Computed values

one H2 molecule on free-standing monolayer 1H-MoSe2 with a single Se vacancy in the top face, physisorbed on the top face, at its minimum
functional: r²SCAN+rVV10
remark: the molecule can also react with the sheet
calculated band gap at Γ for a periodic sheet of 80 atoms: 1.18 eV

H-precovered InN(0001), reaction site excepted, reaction H2(g) + C2H5* → H* + C2H6(g) (exchange with a surface group; the molecule's H atom bonds to the surface group's C atom, and the rest of the molecule stays on the surface) at a surface In atom, θ_H = 0.75 ML, neighbouring In site occupied by H, cell area 1.30 nm²
functional: r²SCAN+rVV10
remark: not checked against measurements
pre-reaction adsorption energy, negative when bound: -0.18 eV
energy change on going from the separated reactants to the separated products: -0.16 eV
ΔE_rxn from the separated reactants to the adsorbed products, prior to desorption: -0.61 eV
energy cost of desorbing the gaseous product from the surface: 0.45 eV

hydroxylated (0001) slab of hexagonal La2O3 (OH coverage: 10.0 nm⁻²), surface O atom (bonded to H and La, and to Al of the adsorbate; 1.1 Å above the adsorbate-free surface's top heavy atom) beside the adsorbed product of the step O-H* + O-AlMe(OiPr)* → (O)2Al(OiPr)* + CH4 (earlier: AlMe2(OiPr) monomer binds at O-H and loses Me as CH4), 0.83 nm⁻² coverage
functional: r²SCAN ΔSCF on r²SCAN+rVV10 geometries
remark: its lab check passed, but had no case like this; one of several forms of this termination; the surface is metastable, as it has a lower form; the substrate's O line converged slowly; the product may have lower forms; a little less sure, as it converged slowly
ΔBE(O 1s) vs. the substrate peak: 3.55 eV
final-state component of the O 1s CLS (referenced to the substrate line): 2.03 eV

clean (001)-oriented C54 TiSi2 surface, Cl atom (in Cl2Sn; bonded to Sn, and to Ti of the surface; one of 2 alike) of reacted SnCl4 (split into Cl2Sn (on Si and Ti) and 2 × Cl (on Ti)), 0.64 nm⁻² coverage
functional: RPBE ΔSCF on r²SCAN+rVV10 geometries
remark: not checked against measurements; the thin slab distorts; the surface is metastable, as it has a lower form; other products may be lower
Cl 2p3/2 binding energy shift relative to Cl bonded to Sn in gas-phase SnCl4 (work function of the adsorbate-free surface added): -4.04 eV